gallium mononitride (GaN), pair made of Cd incorporated on the Ga sublattice and Mg incorporated on the Ga sublattice ($\mathrm{Cd_{Ga}}$–$\mathrm{Mg_{Ga}}$), charge -1, spin 1/2, about Cs symmetry, nucleus: Ga with 4 N at 1.92 to 1.97 Å, 4.43 Å from the atom with the most spin, mean of 2 alike by HSE06 (remark: the isotropic part lacks core polarization) → ⁶⁹Ga A-tensor eigenvalue of least magnitude -6.98 MHz, intermediate-magnitude principal value of the ⁶⁹Ga hyperfine tensor -9.68 MHz, principal value of A(⁶⁹Ga) with the greatest magnitude -10.0 MHz